Calculated properties

tetragonal YCoAl5 [P4/mmm] was studied in DFT-r2SCAN, where its average Y Bader charge equals 1.29 e, its average Co Bader charge equals -3.97 e and its average Al Bader charge equals 0.54 e. Within r2SCAN+rVV10, monoclinic K4CuAgAs2 [C2/m] is found to have an average K Bader charge of 0.74 e, an average Cu Bader charge of -0.13 e, an average Ag Bader charge of -0.28 e and an average As Bader charge of -1.27 e. Within DFT-r2SCAN, rhombohedral Ca3Ta3MoN8 [R-3m] is found to have an average Ca Bader charge of 1.44 e, an average Ta Bader charge of 2.51 e, an average Mo Bader charge of 1.81 e and an average N Bader charge of -1.70 e. tetragonal MgHfIn2 [P4/mmm] was studied in DFT-r2SCAN, where its average Mg Bader charge equals 1.50 e, its average Hf Bader charge equals 0.73 e and its average In Bader charge equals -1.11 e. Within DFT-r2SCAN, WMnRhIr [Pmmm] is found to have an average W Bader charge of 0.88 e, an average Mn Bader charge of 0.67 e, an average Rh Bader charge of -0.56 e and an average Ir Bader charge of -0.99 e. rhombohedral Mg3Co7B2 [R-3m] was studied in DFT-r2SCAN, where its average Mg Bader charge equals 1.60 e, its average Co Bader charge equals -0.53 e and its average B Bader charge equals -0.55 e. rhombohedral Tl3Np3ZrS8 [R-3m] was studied in r2SCAN+rVV10, where its average Tl Bader charge equals 0.63 e, its average Np Bader charge equals 1.87 e, its average Zr Bader charge equals 2.17 e and its average S Bader charge equals -1.21 e. Rb2AuBrF8 [Immm] was studied in DFT-r2SCAN, where its average Rb Bader charge equals 0.93 e, its average Au Bader charge equals 1.54 e, its average Br Bader charge equals 1.52 e and its average F Bader charge equals -0.62 e. Within DFT-r2SCAN, TaPd5Pt2 [Pbam] is found to have an average Ta Bader charge of 1.78 e, an average Pd Bader charge of -0.14 e and an average Pt Bader charge of -0.55 e. rhombohedral Na2Pt3In [R-3m] was studied in DFT-r2SCAN, where its average Na Bader charge equals 0.82 e, its average Pt Bader charge equals -0.75 e and its average In Bader charge equals 0.62 e. triclinic C4H10Al3FNO13P3 [P-1] was studied in r2SCAN+rVV10, where its average N Bader charge equals -1.11 e, its average H Bader charge equals 0.16 e, its average Al Bader charge equals 2.61 e, its average C Bader charge equals 0.39 e, its average P Bader charge equals 3.93 e and its average O Bader charge equals -1.59 e. Within DFT-r2SCAN, rhombohedral YNi4P2 [R-3m] is found to have an average Y Bader charge of 1.75 e, an average Ni Bader charge of -0.01 e and an average P Bader charge of -0.86 e. trigonal EuRe2O8 [P-3m1] was studied in r2SCAN+rVV10, where its average Eu Bader charge equals 1.88 e, its average Re Bader charge equals 2.92 e and its average O Bader charge equals -0.97 e. Within DFT-r2SCAN, Ce5AgSn3 [P63/mcm] is found to have an average Ce Bader charge of 1.19 e, an average Ag Bader charge of -0.77 e and an average Sn Bader charge of -1.72 e. Within DFT-r2SCAN, orthorhombic CrFe3Al2 [Cmmm] is found to have an average Cr Bader charge of 0.38 e, an average Fe Bader charge of -1.12 e and an average Al Bader charge of 1.49 e. monoclinic Ag8Zn2Sn [C2/m] was studied in DFT-r2SCAN, where its average Ag Bader charge equals -0.10 e, its average Zn Bader charge equals 0.29 e and its average Sn Bader charge equals 0.23 e. Within DFT-r2SCAN, monoclinic La4RhGa [C2/c] is found to have an average La Bader charge of 0.82 e, an average Rh Bader charge of -1.56 e and an average Ga Bader charge of -1.72 e. monoclinic C20H16N2 [P2_1] was studied in r2SCAN+rVV10, where its average C Bader charge equals 0.09 e, its average H Bader charge equals 0.06 e and its average N Bader charge equals -1.35 e. Within r2SCAN+rVV10, Sr2SnBiN [P4/mmm] is found to have an average Sr Bader charge of 1.40 e, an average Sn Bader charge of 0.24 e, an average Bi Bader charge of -1.38 e and an average N Bader charge of -1.65 e. Within DFT-r2SCAN, tetragonal Zr4MoIn3 [P4/mmm] is found to have an average Zr Bader charge of 1.01 e, an average Mo Bader charge of -1.24 e and an average In Bader charge of -0.93 e. monoclinic Ru4RhPt [C2/m] was studied in DFT-r2SCAN, where its average Ru Bader charge equals 0.16 e, its average Rh Bader charge equals -0.12 e and its average Pt Bader charge equals -0.50 e. Within DFT-r2SCAN, tetragonal FeRu4Ir4 [I4/mmm] is found to have an average Fe Bader charge of 0.70 e, an average Ru Bader charge of 0.17 e and an average Ir Bader charge of -0.34 e. Within r2SCAN+rVV10, monoclinic P2NHF4 [P2_1/c] is found to have an average P Bader charge of 2.36 e, an average N Bader charge of -1.89 e, an average H Bader charge of 0.48 e and an average F Bader charge of -0.83 e. monoclinic C3H7N3O4S [P2_1/c] was studied in r2SCAN+rVV10, where its average C Bader charge equals 0.84 e, its average H Bader charge equals 0.26 e, its average O Bader charge equals -1.25 e, its average N Bader charge equals -1.10 e and its average S Bader charge equals 3.93 e.